compound & symmetry & system & theory & remark & result \\
\hline
germanium (100) surface (2×1) whose dimers each carry one hydrogen atom and one OH group, with all the groups on the same side of the row & - & Br atom (no bond to the surface; accepting 2 H bonds from O) of reacted HBr (split into Br (with no bond to the surface) and H (on O)), areal coverage of 0.78 per square nanometer & r²SCAN on r²SCAN+rVV10 geometries & other products may be lower & atoms-in-molecules (AIM) charge on Br in the ground state -0.70 e; net Bader charge of the core-ionized bromine atom, core-hole charge included 0.03 e; number of electrons gained by the adsorbate on core-hole formation from Bader analysis, which overestimates the charge transfer 0.27 \\
RhSi & Pnma & interstitial Br, most stable site, Br takes a site of Si and pushes that atom out, Br next to 6 Rh and 4 Si, host Si displaced off the lattice sites & r²SCAN & - & q_Bader(Br) -0.26 e; volume of the Br atom's Bader basin 17.2 Å3 \\
hydroxylated cubic bixbyite In2O3(111) (3.4 bridging OH/nm²) & - & Br atom (bonded to In of the surface; accepting an H bond from O) of reacted HBr (split into Br (on In) and H (on O)), areal coverage of 0.56 per square nanometer & r²SCAN on r²SCAN+rVV10 geometries & other products may be lower & atoms-in-molecules (AIM) charge on Br in the ground state -0.65 e; net Bader charge of the core-ionized bromine atom, core-hole charge included 0.07 e; number of electrons gained by the adsorbate on core-hole formation from Bader analysis, which overestimates the charge transfer 0.28 \\